Calculated properties

crystal, system, functional, remark, segregation energy from a substitutional site in bulk Cu (negative if bound) [eV]
Pd solute at the Σ13 (510)/[001] symmetrical tilt grain boundary of fcc Cu, "solute on the Cu site 3.5 Å away from the interface plane, boundary area of 0.98 nm² per solute atom", r2SCAN meta-GGA, this method missed its lab check, 0.00
Sb at the Cu(111)/TiN(111) coincidence interface with Ti-terminated TiN, "solute replacing the most open Cu atom, one per 0.66 nm², 4:3 surface-cell coincidence, 30° rotation, strain on TiN -2.4% and -2.4%", r2SCAN meta-GGA, "not checked against measurements; an idealized interface, with no sites tried inside the TiN", -0.45